HfAuAl (space group P63/mmc) | HSE06 | lowest zone-center optical phonon frequency (negative if imaginary): -120.1 cm^-1
Ba3Lu2O7 (space group I4/mmm) | PBEsol | lowest zone-center optical phonon frequency (negative if imaginary): 52.39 cm^-1
rhombohedral ordered Si0.375Ge0.625 (space group R3m, rhombohedral) | PBEsol | lowest zone-center optical phonon frequency (negative if imaginary): 53.73 cm^-1 | average κL at 300 K: 33.71 W/(m·K) | κL (⊥ c, 300 K): 39.26 W/(m·K) | directionally averaged lattice thermal conductivity at 300 K without isotope scattering: 37.32 W/(m·K)
CdHg3Te4 (space group R3m), at 1 GPa | Stillinger-Weber (force field) | lowest zone-center optical phonon frequency (negative if imaginary): 27.26 cm^-1
rhombohedral ordered In0.2Al0.8P0.8Sb0.2 (space group R3m, rhombohedral), +3% uniaxial strain parallel to [11-20] | r2SCAN | lowest zone-center optical phonon frequency (negative if imaginary): 42.62 cm^-1
SnFBr (space group C2/m), at 6 GPa | r²SCAN+rVV10 | lowest zone-center optical phonon frequency (negative if imaginary): -29.03 cm^-1
orthorhombic ordered Cs0.5Rb0.5SnF3 (space group Amm2, orthorhombic) | HSE06 | lowest zone-center optical phonon frequency (negative if imaginary): 17.04 cm^-1
SrCoS2O8 (space group C2/m) | HSE06 | lowest zone-center optical phonon frequency (negative if imaginary): -77.77 cm^-1
monoclinic AgNCO (space group P21/m, monoclinic), (001)-plane biaxial strain: +2%, cell clamped out of plane | HSE06+D3 | lowest zone-center optical phonon frequency (negative if imaginary): 41.40 cm^-1
SrNiZnGa (space group R3m) | BEEF-vdW | lowest zone-center optical phonon frequency (negative if imaginary): 76.44 cm^-1
tetragonal intermetallic Ta4TiW5 (space group P4/mmm, tetragonal) | PET-OMAD-S (machine-learned potential) | lowest zone-center optical phonon frequency (negative if imaginary): 35.74 cm^-1
tetragonal intermetallic Ti4Mo (space group I4/m, tetragonal) | r2SCAN | lowest zone-center optical phonon frequency (negative if imaginary): 56.53 cm^-1